formula & symmetry & system & theory & result \\
\hline
YScPd2(110) surface & Fm-3m, No. 225 & 9.5-Å-thick slab & r²SCAN & average distance from each atom to its closest neighbor 2.756 Å; vertical distance between the film's topmost and bottommost nuclei 7.727 Å; shortest interatomic contact 2.700 Å \\
LaY3S6(010) surface & P21/m, No. 11 & 7.9-Å-thick slab & HSE06 & average distance from each atom to its closest neighbor 2.635 Å; vertical distance between the film's topmost and bottommost nuclei 6.816 Å; shortest interatomic contact 2.524 Å \\
Sc4RhInGa2 & R-3m & (11-20) surface, 4.7 Å film & r²SCAN & average distance from each atom to its closest neighbor 2.737 Å; vertical distance between the film's topmost and bottommost nuclei 2.809 Å; shortest interatomic contact 2.556 Å \\
HfPtS4 & C2/m, No. 12 & nanosheet, 2-layer stack & r2SCAN+D3(BJ) & average distance from each atom to its closest neighbor 2.439 Å; thickness between the outermost atoms 8.980 Å; average interlayer distance d 5.851 Å \\
TaAuAl & P4/nmm & (001) surface, 8.7 Å film & r²SCAN & average distance from each atom to its closest neighbor 2.698 Å; vertical distance between the film's topmost and bottommost nuclei 6.805 Å; shortest interatomic contact 2.678 Å \\
Ir2Rh7(11-20) surface & P-31m, No. 162 & 9.3-Å-thick slab & r²SCAN & average distance from each atom to its closest neighbor 2.620 Å; vertical distance between the film's topmost and bottommost nuclei 8.267 Å; shortest interatomic contact 2.601 Å \\
RuCoNiAl & I-4m2 & (100) surface, 3.6 Å film & PBEsol & average distance from each atom to its closest neighbor 2.413 Å; vertical distance between the film's topmost and bottommost nuclei 2.223 Å; shortest interatomic contact 2.386 Å \\
NiAl4(110) surface & I4/mmm, No. 139 & 5.9-Å-thick slab & r²SCAN & average distance from each atom to its closest neighbor 2.593 Å; vertical distance between the film's topmost and bottommost nuclei 4.091 Å; shortest interatomic contact 2.382 Å \\
PbBi2S4 & R-3m, No. 166 & nanosheet, 2-layer stack & r2SCAN+rVV10 & average distance from each atom to its closest neighbor 2.821 Å; thickness between the outermost atoms 22.92 Å; average interlayer distance d 12.85 Å \\
Tl2WCl4Br2(001) surface & C2/m, No. 12 & 11.4-Å-thick slab & PBEsol & average distance from each atom to its closest neighbor 2.574 Å; vertical distance between the film's topmost and bottommost nuclei 8.688 Å; shortest interatomic contact 2.339 Å \\
CsNa2CuS2(100) surface & I4/mmm, No. 139 & 9.9-Å-thick slab & PBEsol & average distance from each atom to its closest neighbor 2.492 Å; vertical distance between the film's topmost and bottommost nuclei 7.575 Å; shortest interatomic contact 2.104 Å \\
ZrAu(001) surface & P4/nmm, No. 129 & 12.6-Å-thick slab & r²SCAN & average distance from each atom to its closest neighbor 2.849 Å; vertical distance between the film's topmost and bottommost nuclei 10.57 Å; shortest interatomic contact 2.809 Å \\